PBE0-D3(BJ) run on the gas-phase reaction Hf(iBu)4 → Hf(iBu)3 + iBu finished: interatomic distance from hafnium to the carbon atom of the leaving ligand in the reactant = 2.210 Å, Wiberg-Mayer bond order to the leaving group (total) = 0.85, relaxed force constant of the dissociating bond = 181 N/m, q_Bader(leaving ligand) in the reactant = -0.56 e, ΔE_elec for dissociation into unrelaxed fragments = 378 kJ mol⁻¹
PBE0-D3(BJ) run on gas-phase reaction HfEt2 → HfEt + Et finished: interatomic distance from hafnium to the carbon atom of the leaving ligand in the reactant = 2.164 Å, Wiberg-Mayer bond order to the leaving group (total) = 0.91, relaxed force constant of the dissociating bond = 194 N/m, q_Bader(leaving ligand) in the reactant = -0.57 e, ΔE_elec for dissociation into unrelaxed fragments = 328 kJ mol⁻¹
PBE0-D3(BJ) run on gas-phase reaction HfPh4 → HfPh3 + Ph finished: interatomic distance from hafnium to the carbon atom of the leaving ligand in the reactant = 2.192 Å, Wiberg-Mayer bond order to the leaving group (total) = 0.84, relaxed force constant of the dissociating bond = 202 N/m, q_Bader(leaving ligand) in the reactant = -0.58 e, ΔE_elec for dissociation into unrelaxed fragments = 410 kJ mol⁻¹
PBE0-D3(BJ) run on gas-phase reaction HfF4(C2H4) → HfF4 + C2H4 finished: interatomic distance from hafnium to the carbon atom of the leaving ligand in the reactant = 3.002 Å, Wiberg-Mayer bond order to the leaving group (total) = 0.18, q_Bader(leaving ligand) in the reactant = 0.06 e, ΔE_elec for dissociation into unrelaxed fragments = 50 kJ mol⁻¹